Simulation summary

With HSEsol, we obtain for Cu substituting for Ni (next to 6 Au, 2 In and 3 Ni) in Ni2AuIn2 (space group P3m1) (1 in 12) a density of states N(E) averaged over approximately E_F ± 0.4 eV of 0.365 states/eV per atom.
Calculations on monoclinic S2 Sb3 Sc1 Se4 (space group Pm) with LC-ωPBE yield a calculated E_g of 5.21 eV.
Calculations on a neutral cadmium vacancy (site 3 of 3) in monoclinic Cd3 Hg4 Te8 Zn1 (space group Pm) (32-site supercell, all Δμ = 0 relative to the elemental phases) with r2SCAN yield an energy of formation of 2.35 eV.
With HSE06, we obtain for a (100) film of Ba6CaMg (about 10 Å thick ({110} on the underlying tetragonal axes), with Y for the outermost Ca) an E_vac − E_F of 2.46 eV.
Calculations on a neutral lead vacancy (site 2 of 4) in orthorhombic Pb6 Se1 Te5 (space group Pmmm) (24-site supercell, all Δμ = 0 relative to the elemental phases) with vdW-DF-cx (remark: doubtful: it includes the strain energy of another functional's geometry) yield an energy of formation of 2.30 eV.
With r²SCAN+D3(BJ)-ATM, we obtain for the orthorhombic Ge1 Mg2 O4(001) surface (space group Fddd) (13.5 Å slab) a surface energy per unit area of 1.33 J/m2.
Calculations on Mo substituting for Nb (site 3 of 3) in Nb5V (space group C2/m) (1 in 20) with MS-PBEl (remark: doubtful: it includes the strain energy of another functional's geometry) yield a substitutional energy of -0.28 eV.
Calculations on SrCa2Te3 (space group Immm) with LDA yield an isotropic aggregate V_S of 2.321 km s⁻¹ and a Debye temperature from elastic constants of 242.7 K.
Calculations on the monoclinic Ge1 O8 Sr1 V2(110) surface (space group C2/m) (9.2 Å slab) with SCAN yield an EA of 5.55 eV.
Calculations on a cadmium dopant on a gallium site in hexagonal Ga2 Hf6 Ru1 (space group P-62m) (sublattice concentration 1/6) with SCAN+rVV10 yield a density of states N(E) averaged over approximately E_F ± 0.4 eV of 0.989 states/eV per atom.
Calculations on a neutral Ag vacancy in Ba2MgAg2 (space group P4/mbm) (30-atom cell, from the pure elements) with PBEsol yield an energy of formation of 0.43 eV.
With r2SCAN, we obtain for Zn4SiGe3O12 (space group Cm) an average electron effective mass of 0.36 mₑ.
With PBEsol, we obtain for orthorhombic Al1 Cu1 Pt1 Ti2 (space group Amm2) (remark: doubtful: the cell and its end members may not have kept one structure) a mixing enthalpy with respect to I4mm Ti2CuAl2 and I4mm Ti2CuPt2 of -44.68 meV/atom.
Calculations on the tetragonal C5 Ta4 Zr1(110) surface (space group I4/mmm) (9.0 Å slab) with HSE06 yield a calculated E_g of 0.00 eV.
With HSE03, we obtain for orthorhombic Ba1 Cu2 Te2 (space group Pnma) a calculated maximum bandgap in the neighbourhood of the Fermi energy of 1.140 eV and a calculated electronic gap between occupied and empty levels of 1.140 eV.
Calculations on Ti3AuAl2 (space group P4/mmm) with PBEsol yield a density of states N(E) averaged over approximately E_F ± 0.2 eV of 0.928 states/eV per atom, an arithmetic mean of the Voigt and Reuss shear moduli of 64.55 GPa, a Young's modulus E in the Hill approximation of 166.5 GPa, a second-order elastic constant C11 of 183.3 GPa, a second-order elastic constant C12 of 98.75 GPa and a second-order elastic constant C13 of 108.9 GPa.
Calculations on an atomically thin sheet of orthorhombic Cl1 H2 Hg1 N1 (space group Pmma) (2-layer slab) with rVV10 yield a cleavage energy E_cl of 1.69 J/m2.
Calculations on a neutral native cadmium interstitial in monoclinic Cd5 S3 Se3 Zn1 (space group Pm) (24-site supercell, all Δμ = 0 relative to the elemental phases) with PET-MAD-S 1.6 (machine-learned potential) yield an energy of formation of 2.58 eV.
Calculations on the (010) surface of Mo2AsS2 (space group P21/m) (6.3 Å film) with HSE06 yield a density of states N(E) averaged over approximately E_F ± 0.2 eV of 0.299 states/eV per atom.
With r²SCAN+D3(BJ), we obtain for the monoclinic Ca2 O8 Ti3(110) surface (space group C2/m) (15.7 Å slab) an EA of 3.14 eV.
With rev-vdW-DF2, we obtain for rhombohedral S1 Sb2 Se2 (space group R-3m) a second-order elastic constant C44 of 24.09 GPa and a Poisson's ratio from the Hill-averaged bulk and shear moduli of 0.240.
With r2SCAN, we obtain for As substituting for Sb in Au3Sb2 (space group Ibam) (1 in 12) a density of states N(E) averaged over approximately E_F ± 0.4 eV of 0.406 states/eV per atom.
With PBEsol, we obtain for monoclinic Be5 Mn1 Te6 (space group Cm) a reciprocal of the direction-averaged inverse hole effective mass of 0.307 mₑ, an arithmetic mean of the Voigt and Reuss shear moduli of 31.19 GPa, a Young's modulus E in the Hill approximation of 79.09 GPa, a largest normal-mode wavenumber at the simulation cell's Brillouin-zone center of 485.2 cm^-1, a maximum atom-resolved spin moment of 4.197 μ_B and a mixing enthalpy with respect to F-43m BeTe and F-43m MnTe of 11.06 meV/atom.
With SevenNet-l3i5 (machine-learned potential), we obtain for tetragonal Co1 Mo2 Ni1 Ti4 (space group I4/mmm) a formation energy from the elements of -0.37 eV/atom.
With PBEsol, we obtain for the (11-20) surface of Ag2AuIn (space group P3m1) (6.0 Å film) an E_vac − E_F of 4.33 eV.
Calculations on a sodium dopant on a strontium site in orthorhombic O6 Sc2 Sr1 Ti1 (space group Pmn2_1) (sublattice concentration 1/4) with HSE06 yield an a-axis lattice constant of 7.904 angstrom, a unit-cell edge length b of 5.603 angstrom, a unit-cell parameter c of 5.326 angstrom, a mean dopant–neighbour distance over the 8 closest atoms of 2.635 angstrom and a per-atom volume change ΔV/V_0 of -0.599 %.
Calculations on SrGa4O7 (space group C2/c) with PBE0 yield a calculated maximum bandgap in the neighbourhood of the Fermi energy of 5.096 eV and a calculated electronic gap between occupied and empty levels of 5.096 eV.
Calculations on the (001) surface of MoNiB2 (space group Pnma) (13.4 Å film) with HSE06 yield a calculated E_g of 0.00 eV.
Calculations on the monoclinic C3 La2 Mo1 W1(010) surface (space group Cm) (6.8 Å slab) with HISS yield a calculated E_g of 0.00 eV.
Calculations on the orthorhombic Ag1 Cs2 S4 V1(010) surface (space group Fddd) (13.9 Å slab) with HSE06 yield a calculated minimum direct band gap of 2.127 eV.
Calculations on Hf substituting for Nb in Nb4N5 (space group I4/m) (25% Hf) with PBEsol yield a density of states N(E) averaged over approximately E_F ± 0.4 eV of 0.248 states/eV per atom.
Calculations on orthorhombic C2 Ge5 Si9 (space group Pmm2) with r²SCAN+SOC yield a density of states N(E) averaged over approximately E_F ± 0.4 eV of 0.031 states/eV per atom.